Formula  Space group  Functional  Main component Vzz of the EFG tensor at Ba [×10²¹ V/m²]  Barium electric field gradient (EFG) asymmetry parameter  Modulus of the barium nuclear quadrupole coupling e²Qq/h [MHz]  Highest-frequency Ba NQR line [MHz]  Main component Vzz of the EFG tensor at Mo [×10²¹ V/m²]  Molybdenum electric field gradient (EFG) asymmetry parameter
BaMoTeO5F2  P21/c, #14  r2SCAN  -7.40  0.57  42.2  22.2  4.76  0.65